Calculated properties

| Compound | System | Method | Remark | Result |
|---|---|---|---|---|
| gas-phase reaction RuCp2 + Si(NH2)4 → Ru(NH2)Cp + Si(NH2)3(cyclo[CHCHCHCHCH]) | second reactant: a molecular model of an amino group; surface modeled: silicon nitride | transition-state theory with Eckart tunneling on PBE0-D3(BJ)//ωB97X-D3(BJ) | not checked against measurements; another of the model's groups binds in the highest saddle, which may lie too low | base-10 logarithm of the limiting high-pressure rate constant k_∞ in cm³ molecule⁻¹ s⁻¹ at 100 °C -53.4; base-10 logarithm of the limiting high-pressure rate constant k_∞ in cm³ molecule⁻¹ s⁻¹ at 200 °C -44.6; base-10 logarithm of the limiting high-pressure rate constant k_∞ in cm³ molecule⁻¹ s⁻¹ at 300 °C -39.3; base-10 logarithm of the limiting high-pressure rate constant k_∞ in cm³ molecule⁻¹ s⁻¹ at 400 °C -35.5 |
| gas-phase ligand exchange between WF₆ and Zn(C₂H₅)₂ to form W(C₂H₅)F₅ and Zn(C₂H₅)F | - | transition-state theory with Eckart tunneling on PW6B95-D3(BJ)//ωB97X-D3(BJ) | not checked against measurements | base-10 logarithm of the limiting high-pressure rate constant k_∞ in cm³ molecule⁻¹ s⁻¹ at 100 °C -22.1; base-10 logarithm of the limiting high-pressure rate constant k_∞ in cm³ molecule⁻¹ s⁻¹ at 200 °C -20.6; base-10 logarithm of the limiting high-pressure rate constant k_∞ in cm³ molecule⁻¹ s⁻¹ at 300 °C -19.6; base-10 logarithm of the limiting high-pressure rate constant k_∞ in cm³ molecule⁻¹ s⁻¹ at 400 °C -18.9 |
| gas-phase oxidative addition of CH₄ to Rh(acac) giving RhH(acac)(CH₃) | acac: acetylacetonate | transition-state theory with Eckart tunneling on r²SCAN-D4//ωB97X-D3(BJ) | the same calculation in ωB97M-V missed its lab check on rates; a ground state's spin is unsure; needs a change of spin, so may be far slower; overstated, as the saddle lies below the reactants; may be far slower at low pressure | log10 k_HPL (singlet pathway, T = 100 °C, k in cm³/molecule/s) -9.2; log10 k_HPL (singlet pathway, T = 200 °C, k in cm³/molecule/s) -9.2; log10 k_HPL (singlet pathway, T = 300 °C, k in cm³/molecule/s) -9.2; log10 k_HPL (singlet pathway, T = 400 °C, k in cm³/molecule/s) -9.4 |
| the gas-phase reaction Si(CH3)3(NHSi(CH3)3) + SiH3OH → Si(CH3)3(OSiH3) + Si(CH3)3(NH2) | second reactant: a molecular model of a lone silanol, in its smallest model; surface modeled: silica | transition-state theory with Eckart tunneling on ωB97M-V//ωB97X-D3(BJ) | not checked against measurements | base-10 logarithm of the limiting high-pressure rate constant k_∞ in cm³ molecule⁻¹ s⁻¹ at 100 °C -26.4; base-10 logarithm of the limiting high-pressure rate constant k_∞ in cm³ molecule⁻¹ s⁻¹ at 200 °C -24.2; base-10 logarithm of the limiting high-pressure rate constant k_∞ in cm³ molecule⁻¹ s⁻¹ at 300 °C -22.7; base-10 logarithm of the limiting high-pressure rate constant k_∞ in cm³ molecule⁻¹ s⁻¹ at 400 °C -21.6 |
| homogeneous gas-phase silylation step TiF₄ + Si₂H₆ → Ti(SiH₃)F₃ + SiH₃F | - | transition-state theory with Eckart tunneling on CCSD(T)//ωB97X-D3(BJ) | not checked against measurements; its basis overbinds saddles with such heavy atoms, so the barrier is probably too low | base-10 logarithm of the limiting high-pressure rate constant k_∞ in cm³ molecule⁻¹ s⁻¹ at 100 °C -36.3; base-10 logarithm of the limiting high-pressure rate constant k_∞ in cm³ molecule⁻¹ s⁻¹ at 200 °C -31.5; base-10 logarithm of the limiting high-pressure rate constant k_∞ in cm³ molecule⁻¹ s⁻¹ at 300 °C -28.4; base-10 logarithm of the limiting high-pressure rate constant k_∞ in cm³ molecule⁻¹ s⁻¹ at 400 °C -26.1 |
| gas-phase reaction Al(CH3)3 + Si(OH)(OSiH3)3 → Al(CH3)2(OH) + Si(CH3)(OSiH3)3 | second reactant: a molecular model of a lone silanol; surface modeled: silica | transition-state theory with Eckart tunneling on r²SCAN-D4//ωB97X-D3(BJ) | not checked against measurements | base-10 logarithm of the limiting high-pressure rate constant k_∞ in cm³ molecule⁻¹ s⁻¹ at 100 °C -19.5; base-10 logarithm of the limiting high-pressure rate constant k_∞ in cm³ molecule⁻¹ s⁻¹ at 200 °C -18.9; base-10 logarithm of the limiting high-pressure rate constant k_∞ in cm³ molecule⁻¹ s⁻¹ at 300 °C -18.4; base-10 logarithm of the limiting high-pressure rate constant k_∞ in cm³ molecule⁻¹ s⁻¹ at 400 °C -18.1 |
| homogeneous gas-phase protolytic reaction between SiH₂Cl₂ and HCOOH producing SiH₂ClOCHO and HCl | - | transition-state theory with Eckart tunneling on PW6B95-D3(BJ)//ωB97X-D3(BJ) | the same calculation in ωB97M-V missed its lab check on rates | base-10 logarithm of the limiting high-pressure rate constant k_∞ in cm³ molecule⁻¹ s⁻¹ at 100 °C -23.9; base-10 logarithm of the limiting high-pressure rate constant k_∞ in cm³ molecule⁻¹ s⁻¹ at 200 °C -22.0; base-10 logarithm of the limiting high-pressure rate constant k_∞ in cm³ molecule⁻¹ s⁻¹ at 300 °C -20.6; base-10 logarithm of the limiting high-pressure rate constant k_∞ in cm³ molecule⁻¹ s⁻¹ at 400 °C -19.7 |
| gas-phase reaction HfCpCl3 + Si(OH)(NH2)3 → Hf(OSi(NH2)3)CpCl2 + HCl | second reactant: a molecular model of a silanol on nitride; surface modeled: silicon nitride | transition-state theory with Eckart tunneling on PBE0-D3(BJ)//ωB97X-D3(BJ) | not checked against measurements; another of the model's groups binds in the highest saddle, which may lie too low; overstated, as the saddle lies below the reactants | base-10 logarithm of the limiting high-pressure rate constant k_∞ in cm³ molecule⁻¹ s⁻¹ at 100 °C -13.8; base-10 logarithm of the limiting high-pressure rate constant k_∞ in cm³ molecule⁻¹ s⁻¹ at 200 °C -14.7; base-10 logarithm of the limiting high-pressure rate constant k_∞ in cm³ molecule⁻¹ s⁻¹ at 300 °C -15.2; base-10 logarithm of the limiting high-pressure rate constant k_∞ in cm³ molecule⁻¹ s⁻¹ at 400 °C -15.6 |
| the gas-phase ligand exchange SiH2Cl2 + AlI3 → SiHCl2I + AlHI2 | - | transition-state theory with Eckart tunneling on r²SCAN-D4//ωB97X-D3(BJ) | not checked against measurements | base-10 logarithm of the limiting high-pressure rate constant k_∞ in cm³ molecule⁻¹ s⁻¹ at 100 °C -25.3; base-10 logarithm of the limiting high-pressure rate constant k_∞ in cm³ molecule⁻¹ s⁻¹ at 200 °C -23.2; base-10 logarithm of the limiting high-pressure rate constant k_∞ in cm³ molecule⁻¹ s⁻¹ at 300 °C -21.9; base-10 logarithm of the limiting high-pressure rate constant k_∞ in cm³ molecule⁻¹ s⁻¹ at 400 °C -20.9 |
| the gas-phase protolysis BCl3 + CH3CH(CH3)OH → BCl2OCH(CH3)2 + HCl | - | transition-state theory with Eckart tunneling on r²SCAN-D4//ωB97X-D3(BJ) | the same calculation in ωB97M-V missed its lab check on rates | base-10 logarithm of the limiting high-pressure rate constant k_∞ in cm³ molecule⁻¹ s⁻¹ at 100 °C -15.5; base-10 logarithm of the limiting high-pressure rate constant k_∞ in cm³ molecule⁻¹ s⁻¹ at 200 °C -15.4; base-10 logarithm of the limiting high-pressure rate constant k_∞ in cm³ molecule⁻¹ s⁻¹ at 300 °C -15.3; base-10 logarithm of the limiting high-pressure rate constant k_∞ in cm³ molecule⁻¹ s⁻¹ at 400 °C -15.2 |
| gas-phase reaction Si(CH3)3(OCH3) + Si(OH)(CH3)(OSiH3)2 → Si(CH3)(OSiH3)2(OSi(CH3)3) + CH3OH | second reactant: a molecular model of a silanol beside a methyl; surface modeled: a low-k organosilicate | transition-state theory with Eckart tunneling on ωB97M-V//ωB97X-D3(BJ) | not checked against measurements | base-10 logarithm of the limiting high-pressure rate constant k_∞ in cm³ molecule⁻¹ s⁻¹ at 100 °C -30.6; base-10 logarithm of the limiting high-pressure rate constant k_∞ in cm³ molecule⁻¹ s⁻¹ at 200 °C -27.8; base-10 logarithm of the limiting high-pressure rate constant k_∞ in cm³ molecule⁻¹ s⁻¹ at 300 °C -26.0; base-10 logarithm of the limiting high-pressure rate constant k_∞ in cm³ molecule⁻¹ s⁻¹ at 400 °C -24.7 |
| homogeneous gas-phase protolytic reaction between TaBr₅ and HCl producing TaBr₄Cl and HBr | - | transition-state theory with Eckart tunneling on r²SCAN-D4//ωB97X-D3(BJ) | the same calculation in ωB97M-V missed its lab check on rates | base-10 logarithm of the limiting high-pressure rate constant k_∞ in cm³ molecule⁻¹ s⁻¹ at 100 °C -14.2; base-10 logarithm of the limiting high-pressure rate constant k_∞ in cm³ molecule⁻¹ s⁻¹ at 200 °C -13.9; base-10 logarithm of the limiting high-pressure rate constant k_∞ in cm³ molecule⁻¹ s⁻¹ at 300 °C -13.8; base-10 logarithm of the limiting high-pressure rate constant k_∞ in cm³ molecule⁻¹ s⁻¹ at 400 °C -13.6 |
| homogeneous gas-phase protolytic reaction between SiHCl₃ and HI producing SiCl₃I and H₂ | - | transition-state theory with Eckart tunneling on PBE0-D3(BJ)//ωB97X-D3(BJ) | the same calculation in ωB97M-V missed its lab check on rates | base-10 logarithm of the limiting high-pressure rate constant k_∞ in cm³ molecule⁻¹ s⁻¹ at 100 °C -36.1; base-10 logarithm of the limiting high-pressure rate constant k_∞ in cm³ molecule⁻¹ s⁻¹ at 200 °C -31.2; base-10 logarithm of the limiting high-pressure rate constant k_∞ in cm³ molecule⁻¹ s⁻¹ at 300 °C -28.0; base-10 logarithm of the limiting high-pressure rate constant k_∞ in cm³ molecule⁻¹ s⁻¹ at 400 °C -25.7 |
| homogeneous gas-phase protolytic reaction between WO₂Cl₂ and HI producing WO₂ClI and HCl | - | transition-state theory with Eckart tunneling on PBE0-D3(BJ)//ωB97X-D3(BJ) | the same calculation in ωB97M-V missed its lab check on rates | base-10 logarithm of the limiting high-pressure rate constant k_∞ in cm³ molecule⁻¹ s⁻¹ at 100 °C -20.4; base-10 logarithm of the limiting high-pressure rate constant k_∞ in cm³ molecule⁻¹ s⁻¹ at 200 °C -18.9; base-10 logarithm of the limiting high-pressure rate constant k_∞ in cm³ molecule⁻¹ s⁻¹ at 300 °C -17.9; base-10 logarithm of the limiting high-pressure rate constant k_∞ in cm³ molecule⁻¹ s⁻¹ at 400 °C -17.2 |
| gas-phase ligand exchange between AlH(CH₃)₂ and SiCl₄ to form AlH(CH₃)Cl and SiCl₃CH₃ | - | transition-state theory with Eckart tunneling on PW6B95-D3(BJ)//ωB97X-D3(BJ) | not checked against measurements | base-10 logarithm of the limiting high-pressure rate constant k_∞ in cm³ molecule⁻¹ s⁻¹ at 100 °C -25.6; base-10 logarithm of the limiting high-pressure rate constant k_∞ in cm³ molecule⁻¹ s⁻¹ at 200 °C -23.4; base-10 logarithm of the limiting high-pressure rate constant k_∞ in cm³ molecule⁻¹ s⁻¹ at 300 °C -21.9; base-10 logarithm of the limiting high-pressure rate constant k_∞ in cm³ molecule⁻¹ s⁻¹ at 400 °C -20.9 |
| gas-phase reaction HfCpCl3 + Si(NH2)(OSiH3)3 → Hf(NH2)Cl3 + Si(OSiH3)3(cyclo[CHCHCHCHCH]) | second reactant: a molecular model of an amino group on oxide; surface modeled: silicon oxynitride | transition-state theory with Eckart tunneling on PW6B95-D3(BJ)//ωB97X-D3(BJ) | not checked against measurements; another of the model's groups binds in the highest saddle, which may lie too low | base-10 logarithm of the limiting high-pressure rate constant k_∞ in cm³ molecule⁻¹ s⁻¹ at 100 °C -32.7; base-10 logarithm of the limiting high-pressure rate constant k_∞ in cm³ molecule⁻¹ s⁻¹ at 200 °C -29.8; base-10 logarithm of the limiting high-pressure rate constant k_∞ in cm³ molecule⁻¹ s⁻¹ at 300 °C -27.8; base-10 logarithm of the limiting high-pressure rate constant k_∞ in cm³ molecule⁻¹ s⁻¹ at 400 °C -26.4 |